Simulation summary

At the r²SCAN level, MnSi2 (manganese silicide) (space group P6422, #181) shows a lattice parameter a of 4.322 Å, a c of 6.381 Å, a theoretical density of 5.362 g/cm^3 and a mean nearest-neighbour distance of 2.464 Å. As measured, MnSi2 (tetragonal) has a density of 5.24 g/cm³.
According to PBEsol, W4MoC4 (tungsten molybdenum carbide) (space group I4/m, #87) has an elastic tensor component C33 of 664.9 GPa, an elastic tensor component C44 of 158.0 GPa, a Voigt-Reuss-Hill Poisson ratio ν_VRH of 0.266, a vL (polycrystal) of 6.047 km s⁻¹, a transverse sound velocity vt of the polycrystalline aggregate of 3.416 km s⁻¹ and an elastic Debye temperature θD of 510.3 K.
According to PBEsol, TaNb6Pd (space group Pm-3) has a density of states within about 0.2 eV of the Fermi energy of 1.372 states/eV per atom, an isotropic shear modulus μ (Hill approximation) of 60.28 GPa, a Young's modulus E in the Hill approximation of 163.8 GPa, an elastic tensor component C11 of 293.3 GPa, an elastic tensor component C12 of 143.3 GPa and an elastic tensor component C44 of 52.07 GPa.
At the LDA level, Ba3S2Se (space group P-3m1, #164) shows a hole effective mass (harmonic mean over directions) of 0.489 mₑ.
According to PBEsol, MoNbRuCu intermetallic (space group P2/m, #10) has a density of states within about 0.2 eV of the Fermi energy of 0.711 states/eV per atom, a Fermi velocity averaged over the Fermi surface of 4.545 10⁵ m/s, an isotropic shear modulus μ (Hill approximation) of 84.93 GPa, a Young's modulus E in the Hill approximation of 228.1 GPa, a ħω_p (directional average) of 6.072 eV and a direction-averaged resistivity scaling figure of merit (ρ0λ) of 7.745 10⁻¹⁶ Ω m².
At the PBEsol level, LaCu2BiO2Se2 (space group P4mm, #99) ((100)-plane biaxial strain: +0.5%) shows a calculated direct band gap of 0.254 eV.
At the LDA level, Cd2SSe (space group P63mc, #186) (remark: doubtful: it includes the strain energy of another functional's geometry) shows a ΔHf of -0.6 eV per atom.
At the LDA level, Sc3CoIrSn intermetallic (space group I4/mmm, #139) shows a density of states within about 0.4 eV of the Fermi energy of 0.600 states/eV per atom, a largest atomic spin magnetic moment of 0.023 μ_B and a spin polarization near the Fermi level of 2.89 %.
At the LAK level, CoPt2Ni intermetallic (space group P2/m, #10) ((001)-plane biaxial strain: -1.2%) shows a calculated band gap Eg of 0.0 eV.
According to r2SCAN+D3(BJ), 2H beta-GaSe (pressure: 1 GPa) has a lattice parameter a of 3.732 Å, a c of 15.79 Å, a theoretical density of 5.186 g/cm^3, a mean nearest-neighbour distance of 2.433 Å, a shortest Ga–neighbor distance in the first coordination shell of 2.419 Å and a largest Ga–ligand distance in the first coordination shell of 2.447 Å. As measured, GaSe (hexagonal, P63/mmc) at ambient pressure has a density of 5.03 g/cm³. As measured, GaSe (β (GaS type), P63/mmc) at ambient pressure has a = 3.755 Å (β assignment uncertain).
According to HSE06, Au4Ca4Bi3Sb (gold calcium bismuth antimonide) (space group P-43m, #215) has a vL (polycrystal) of 3.324 km s⁻¹, a transverse sound velocity vt of the polycrystalline aggregate of 1.825 km s⁻¹ and an elastic Debye temperature θD of 201.7 K.
At the HSE06 level, VB4 (vanadium boride) (space group Immm, #71) shows a calculated band gap Eg of 0.0 eV.
At the HSE06+D3 level, CSe (space group Pnma, #62) (pressure: 1.5 GPa) shows a calculated band gap Eg of 3.3 eV.
At the r²SCAN level, fluorite-type AuIn2 (under biaxial strain of +1% in the (110) plane, other dimensions fixed) shows a mean nearest-neighbour distance of 2.862 Å, a shortest In–neighbor distance in the first coordination shell of 2.862 Å and a largest In–ligand distance in the first coordination shell of 2.870 Å.
At the r²SCAN level, Co2FeSn3 (space group Cmmm) (remark: not the ground state; doubtful: it relaxed to a cell whose proportions differ from the given one's by over 8%) shows a density of states within about 0.2 eV of the Fermi energy of 0.504 states/eV per atom, a spin polarization near the Fermi level of 10.21 % and a largest atomic spin magnetic moment of 2.730 μ_B.
According to SevenNet-l3i5 (machine-learned potential), ScAgCuMg intermetallic (space group F-43m, #216) (remark: without LO-TO splitting) has an ω_max(Γ) of 203 cm-1.